Formula & System & Method & Remark & Activation energy from the adsorbed state [eV] & Transition-state energy minus the sum of the isolated reactant energies [eV] & Activation energy of the reverse reaction starting from the adsorbed products [eV] & Overall reaction barrier, taken as the greatest climb from any state to a later one on the energy profile including desorption [eV] \\
\hline
a-SiO2 surface at a coverage of 4.1 F nm⁻² & etch step (*O)SiF3 + CHF3(g) → *OCHF2 + SiF4(g) (CHF3 breaking the last Si-O back bond; once the site has reacted with 2 HF), at the silicon atom originally bound to fluorine at 1.56, 1.57 and 1.57 Å and to oxygen at 1.60 Å, with the 1.60 Å bond being cleaved, 1.45 nm² slab model & RPBE//r2SCAN+rVV10 & r2SCAN+rVV10 missed its lab check on barriers; a lower path may exist; one patch of a glass that a learned potential made; one site of one small amorphous model; the surface is metastable, as it has a lower form & 3.69 & 3.83 & 3.65 & 3.83 \\